Computed values

At the PBEsol level, CdZnTiSe4 (I-4) (biaxially strained by -1.5% in the (001) plane) shows an atomic volume of 24.9 Å³ per atom.

According to PBE+D3(BJ), ordered MoSe1.5Te0.5 (P3m1) (biaxially strained by +0.8% in the (0001) plane) has a lowest Γ-point phonon frequency excluding acoustic modes (imaginary reported as negative) of 30.84 1/cm.